BEEF-vdW on rescaled rev-vdW-DF2 geometries run on subsurface interstitial Cl under the Ni/Si-terminated NiSi(111) surface, axes b < a < c, 1.3 Cl atoms/nm², most stable site 2.15 to 4.3 Å deep (remark: the same calculation in rev-vdW-DF2 missed its lab check on pure metals; a whole plane shifted sideways, so it may depend on the slab's size; metastable, as a structure with a displaced host atom lies over 1 eV lower) finished: formation energy of absorbed chlorine from HCl(g) with ½ H2(g) as byproduct (negative means exothermic) = 5.43 eV, ΔE vs. Cl(ads) = 6.95 eV
rev-vdW-DF2 run on subsurface interstitial N under the Ta(110) surface, 1.6 N atoms/nm², most stable site 2.15 to 4.3 Å deep (remark: this method missed its lab check on pure metals) finished: E_abs = E(host + N) − E(host) − [E(NH3, gas) − 3/2 E(H2, gas)] = -1.88 eV, ΔE vs. N(ads) = 0.23 eV
r2SCAN+rVV10 on rescaled rev-vdW-DF2 geometries run on subsurface interstitial H under the Cu(110) surface, 1.8 H atoms/nm², most stable site up to 2.15 Å deep (remark: the same calculation in rev-vdW-DF2 missed its lab check on pure metals) finished: dissociative absorption energy of gaseous H2 per H atom (negative for exothermic uptake) = 0.37 eV, ΔE vs. H(ads) = 0.58 eV
r2SCAN+rVV10 on rescaled rev-vdW-DF2 geometries run on subsurface interstitial N under the Si-terminated hexagonal MoSi2(10-11) surface, 1.4 N atoms/nm², most stable site up to 2.15 Å deep (remark: the same calculation in rev-vdW-DF2 missed its lab check on pure metals) finished: E_abs = E(host + N) − E(host) − [E(NH3, gas) − 3/2 E(H2, gas)] = 1.61 eV, ΔE vs. N(ads) = 1.16 eV